Calculations on Li7Ag5Se6 [C2] (ion: Ag, by: vacancy, directions: 3) with a learned potential (on structures that it relaxed and DFT didn't) yield a migration barrier for Ag by vacancies in all three directions, by a learned potential of 0.15 eV.